ScHf₅N₆ [C2/m], S(N) (site 1 of 2), 1 in 18
functional: HSE06 hybrid DFT
energy of substitution: 2.80 eV

LaScC [Pmmn], Ba(La), 1 in 12
functional: MS-PBEl
remark: doubtful: it includes the strain energy of another functional's geometry
energy of substitution: 0.81 eV

alpha-Sn [Fd-3m], Se substituting for Sn, 1 in 32
functional: HSE06 hybrid DFT
remark: doubtful: it includes the strain energy of another functional's geometry
energy of substitution: 0.81 eV

CdHg₄Zn₃S₈ [P3m1], Mg(Zn) (site 3 of 3), 1 in 9
functional: DFT-LDA
remark: doubtful: it includes the strain energy of another functional's geometry
energy of substitution: -1.16 eV

Sr₂Pd₃CuSb₄ [P4̄m2], Sn(Sb) (site 3 of 3), 1 in 16
functional: HSE06 hybrid DFT
energy of substitution: 0.50 eV

TiRu₂NiAl₂ [P4mm], Ga(Al) (next to 5 Al, 4 Ni, 4 Ru and 1 Ti), 1 in 8
functional: r2SCAN meta-GGA
energy of substitution: 0.60 eV

MgCd₃Hg₂Te₆ [P1], In(Hg) (site 1 of 2), 1 in 4
functional: r2SCAN meta-GGA
energy of substitution: 0.15 eV

δ-AuSn, Si(Au), 1 in 16
functional: SG4
remark: doubtful: it includes the strain energy of another functional's geometry
energy of substitution: 0.86 eV